Calculated properties

Within PET-MAD-S 1.6 (machine-learned potential), a sheet of PbSnSeS (remark: doubtful: the cell and its end members may not have kept one structure) is found to have a mixing energy relative to isostructural PbSnS₂ and PbSnSe₂ sheets of 10.53 meV/atom.